## CuAu-ordered AlGaAs2 (P-4m2)
SCAN results
energy of mixing from GaAs and AlAs in the F-43m structure: 3.432 meV/atom